compound & space group & method & shear modulus G [GPa] & Young modulus [GPa] \\
\hline
V2NH & R-3m & r2SCAN & 141 & 360 \\